YLuGe$_{2}$O$_{7}$ [C2, No. 5] was studied in DFT-PBEsol, where its calculated maximum gap around the Fermi energy equals 3.811 eV and its calculated electronic gap between occupied and empty levels equals 3.811 eV.